Calculated properties

We ran GGA-PBEsol on ZnAgAu2 (Cmmm) and found that its lattice constant a is 5.644 Å, its b-axis lattice constant is 7.687 Å, its unit cell dimension c is 2.987 Å, its mass per unit volume is 14.54 g/cm³ and its mean nearest-neighbour distance is 2.813 Å.

When nickel germanide (NiGe) (I41/amd) is calculated with BLYP, the density of states N(E) averaged over approximately E_F ± 0.2 eV is 0.704 states/eV per atom and the average electron speed at the Fermi level is 3.766 10⁵ m/s.